Calculated properties

crystal; case; method; remark; result
α-cristobalite SiO2(101) with 4.9 single silanols per nm²; "band of the O-H stretch of weakly hydrogen-bonded OH bonded to Si (the higher in wavenumber of 2 such; one mode per cell) at the reacting site after the step Zn-O-H* + HfCl4 → Zn-O-HfCl3* + HCl (earlier: ZnMe2 binds at O-H and loses Me as CH4, then H2O replaces the grafted group's Me with OH, releasing CH4), 1.6 nm² cell"; rev-vdW-DF2; "not checked against measurements; the product may have lower forms"; IR intensity per cell with the field normal to the surface 2.4 km/mol
bare Si(001) slab with the (2×1) reconstruction; band of the symmetric B-H stretch of BH2 bonded to C and Si (one mode per cell) at the reacting site after the step BH3(g) → BH2* + H* (at the two atoms of one dimer (bare Si and bare C)), 2.4 nm² cell; r²SCAN+rVV10; "not checked against measurements; the product may have lower forms"; IR intensity per cell with the field normal to the surface 26 km/mol
β-Si3N4(0001) with surface densities of 6.0 nm⁻² for NH2 and 6.0 nm⁻² for NH; band of the Si-N stretch of NH2 bonded to Si (3 modes per cell) at the reacting site before the step N-H* + RuCp2 → N-Ru(C5H5)* + CpH, 1.5 nm² cell; GGA-PBEsol; "not checked against measurements; rough, from few k-points"; integrated IR absorption intensity per cell, summed over both in-plane polarisations 320 km/mol
amorphous InGaZnO4 with 6.9 OH per nm²; band of the antisymmetric deformation of CH3 bonded to C (6 modes per cell) at the reacting site after the step O-H* + Si(OEt)4 → O-Si(OEt)3* + EtOH, 1.2 nm² cell; GGA-PBEsol; "not checked against measurements; one small patch, and a learned potential made the glass; the product may have lower forms"; IR intensity per cell with the field normal to the surface 7.7 km/mol
Ru(0001) (clean); band of the symmetric C-H stretch of CH3 bonded to C (2 modes per cell) at the reacting site after the step ZnEt* → Zn* + Et* (earlier: ZnEt2 dissociates at its bond to Et), 1.0 nm² cell; GGA-PBEsol; "not checked against measurements; the product may have lower forms"; IR intensity per cell with the field normal to the surface 33 km/mol
bare Ir(111); band of the up-and-down vibration of H bonded to three Ir (one mode per cell) at the reacting site before the step OMe* + H* → MeOH (earlier: MeOH dissociates at a bond to H), 1.0 nm² cell; GGA-PBEsol; not checked against measurements; IR intensity per cell with the field normal to the surface 0.2 km/mol